Simulation summary

Sc2SeTe2 in P-6m2, (0001)-plane biaxial strain: +2%, cell clamped out of plane by PET-OMAD-S (machine-learned potential) → elastic strain energy 10.52 meV/atom, mean in-plane stress σ∥ (positive = tensile) 2.727 GPa
CuNiCo in P3m1, uniaxial [11-20] strain of -1.6% by MACE-MPA-0 (machine-learned potential) → elastic strain energy 2.098 meV/atom, σ (uniaxial, tension positive) -3.850 GPa
rock-salt titanium(III) nitride, shear strain of +1.5% between the [001] and [110] directions by GFN1-xTB (tight binding) → elastic strain energy 0.666 meV/atom, shearing stress 1.546 GPa
sillimanite (Al2SiO5), -3% (100) biaxial strain by SevenNet-0 (machine-learned potential) → elastic strain energy 17.86 meV/atom, mean in-plane stress σ∥ (positive = tensile) -9.075 GPa
elpasolite caesium silver antimony chloride, +3% (001) biaxial strain by GGA-PBE → elastic strain energy 6.747 meV/atom, mean in-plane stress σ∥ (positive = tensile) 1.009 GPa
Sc3GaO6 in R3, -0.5% (0001) biaxial strain by optB88-vdW → elastic strain energy 0.595 meV/atom, mean in-plane stress σ∥ (positive = tensile) -1.889 GPa
TaNbC2 in P-6m2, +1.5% shear strain between [11-20] and [1-100] by PET-OMat-S (machine-learned potential) → elastic strain energy 0.939 meV/atom, shearing stress 1.847 GPa
Ta2Ba2O7 in Imma, +1.5% (010) biaxial strain by PET-MAD-S 1.6 (machine-learned potential) → elastic strain energy 4.796 meV/atom, mean in-plane stress σ∥ (positive = tensile) 3.399 GPa
chalcopyrite silver aluminium diselenide in I-42d, +3% (110) biaxial strain by PBE+D3(BJ) → elastic strain energy 11.43 meV/atom, mean in-plane stress σ∥ (positive = tensile) 2.491 GPa
TiTa2Nb3N6 in P3m1, -0.8% biaxial strain in the (0001) plane by PET-MAD-S 1.6 (machine-learned potential) → elastic strain energy 2.759 meV/atom, mean in-plane stress σ∥ (positive = tensile) -5.290 GPa
MoHfN2 in P-3m1, (11-20)-plane biaxial strain: +2%, cell clamped out of plane by PET-MAD-S 1.6 (machine-learned potential) → elastic strain energy 19.54 meV/atom, mean in-plane stress σ∥ (positive = tensile) 13.76 GPa
BaPbTi2O6 in I4mm, +1.6% biaxial strain in the (001) plane by GGA-PBEsol → elastic strain energy 4.630 meV/atom, mean in-plane stress σ∥ (positive = tensile) 3.887 GPa
ReMoS4, 2D sheet, biaxially strained in plane by -0.8% by PET-OMAD-S (machine-learned potential) → elastic strain energy 1.433 meV/atom, mean in-plane 2D stress (positive = tensile) -1.046 N/m
LaYSiGeO7 in P1, +1.2% (010) biaxial strain by GGA-PBEsol → elastic strain energy 2.132 meV/atom, mean in-plane stress σ∥ (positive = tensile) 2.000 GPa
SnSSe in Cm, -1.6% (001) biaxial strain by PBE+D3(BJ) → elastic strain energy 5.243 meV/atom, mean in-plane stress σ∥ (positive = tensile) -2.209 GPa
In4Cu in I4/mmm, uniaxial [001] strain of +3% by GGA-PBE (remark: doubtful) → elastic strain energy 0.927 meV/atom
nickelous oxide (NiO) in P42/mmc, uniaxial [100] strain of +1% by GGA-PBE → elastic strain energy 0.669 meV/atom, σ (uniaxial, tension positive) 2.124 GPa
YSc2AlN4 in C2, -1.5% biaxial strain in the (100) plane by PET-MAD-S 1.6 (machine-learned potential) → elastic strain energy 7.370 meV/atom, mean in-plane stress σ∥ (positive = tensile) -7.089 GPa
Al8P2As3Sb3 in P3m1, uniaxial [0001] strain of -1.2% by PET-MAD-S 1.6 (machine-learned potential) → elastic strain energy 1.429 meV/atom, σ (uniaxial, tension positive) -1.528 GPa
Mo6WTa in Pm, -1% (001) biaxial strain by EAM (force field) → elastic strain energy 4.477 meV/atom, mean in-plane stress σ∥ (positive = tensile) -4.545 GPa
PbCu2O2 in C2/c, -0.75% (010) biaxial strain by LDA → elastic strain energy 0.462 meV/atom, mean in-plane stress σ∥ (positive = tensile) -0.706 GPa
Ag2CuIn3Sn2 in Pm, +1.5% shear strain between [010] and [100] by PET-OMAD-S (machine-learned potential) → elastic strain energy 0.207 meV/atom, shearing stress 0.199 GPa
SiGe5N8 in I-4, +1% biaxial strain in the (001) plane by PET-OMAD-S (machine-learned potential) → elastic strain energy 1.716 meV/atom, mean in-plane stress σ∥ (positive = tensile) 2.518 GPa
Pb6S5Se in C2/m, (001)-plane biaxial strain: +3%, cell clamped out of plane by r²SCAN → elastic strain energy 18.16 meV/atom, mean in-plane stress σ∥ (positive = tensile) 3.396 GPa